An O atom (bonded to 1 In and 3 Zn at 1.97 to 2.15 Å) (the higher in coupling of 2 such) in amorphous InGaZnO4 (cooled at 270 K/ps) (defect-free, quenched sample 1) was studied in r2SCAN with semicore states (remark: such values missed their lab check; a learned potential made the glass; the sign means little, as η is near 1), where its quadrupole coupling C_Q of ¹⁷O equals 1.87 MHz.